DFT results

HoAuIn (space group P-62m), face: (0 0 1)
functional: a learned potential, on slabs that it relaxed and DFT didn't
average surface energy of the equilibrium crystal shape from slabs relaxed with a machine-learned potential rather than DFT: 1.39 J/m²
fractional contribution of the dominant facet family to the Wulff surface area, using MLFF-relaxed rather than DFT-relaxed slabs: 55 %
flatness of the equilibrium crystal shape from slabs relaxed with a machine-learning potential rather than DFT: 1.139
equilibrium crystal shape (ECS) elongation from MLFF-relaxed slabs without DFT relaxation: 1
sphericity Ψ of the Wulff construction from slabs optimized with a machine-learned interatomic potential and not with DFT: 0.96
area fraction of {001} facets in the Wulff shape (MLIP-relaxed slabs, no DFT relaxation): 1 %

stannite Cu2HgGeS4 (space group I-42m)
functional: a learned potential, on slabs that it relaxed and DFT didn't
average surface energy of the equilibrium crystal shape from slabs relaxed with a machine-learned potential rather than DFT: 0.56 J/m²
fractional contribution of the dominant facet family to the Wulff surface area, using MLFF-relaxed rather than DFT-relaxed slabs: 57 %
flatness of the equilibrium crystal shape from slabs relaxed with a machine-learning potential rather than DFT: 1.35
equilibrium crystal shape (ECS) elongation from MLFF-relaxed slabs without DFT relaxation: 1
sphericity Ψ of the Wulff construction from slabs optimized with a machine-learned interatomic potential and not with DFT: 0.90

gallium tin oxide (GaSnO₂) (space group R-3m, no. 166)
functional: a learned potential, on slabs that it relaxed and DFT didn't
average surface energy of the equilibrium crystal shape from slabs relaxed with a machine-learned potential rather than DFT: 0.64 J/m²
fractional contribution of the dominant facet family to the Wulff surface area, using MLFF-relaxed rather than DFT-relaxed slabs: 66 %
flatness of the equilibrium crystal shape from slabs relaxed with a machine-learning potential rather than DFT: 1.17
equilibrium crystal shape (ECS) elongation from MLFF-relaxed slabs without DFT relaxation: 1
sphericity Ψ of the Wulff construction from slabs optimized with a machine-learned interatomic potential and not with DFT: 0.88

rubidium cadmium trichloride (RbCdCl₃) (space group Pnma, no. 62)
functional: a learned potential, on slabs that it relaxed and DFT didn't
average surface energy of the equilibrium crystal shape from slabs relaxed with a machine-learned potential rather than DFT: 0.26 J/m²
fractional contribution of the dominant facet family to the Wulff surface area, using MLFF-relaxed rather than DFT-relaxed slabs: 24 %
flatness of the equilibrium crystal shape from slabs relaxed with a machine-learning potential rather than DFT: 1.03
equilibrium crystal shape (ECS) elongation from MLFF-relaxed slabs without DFT relaxation: 1.281
sphericity Ψ of the Wulff construction from slabs optimized with a machine-learned interatomic potential and not with DFT: 0.92